{"compound": "Pd₃Sn", "space_group": "I4/mmm", "method": "optB88-vdW", "near-Fermi-level density of states (DOS, window half-width ≈ 0.2 eV) [states/eV per atom]": 0.378, "mean carrier speed at the Fermi energy [10⁵ m/s]": 7.429}
{"compound": "S₂SnTe₂Zr", "space_group": "P3m1", "system": "-1.5% uniaxial strain along [11-20]", "method": "HISS", "computed bandgap energy [eV]": 0.00}